First-principles data

Sc2ZnVO6 (P1) / PBEsol / largest atomic spin magnetic moment: 0.756 μB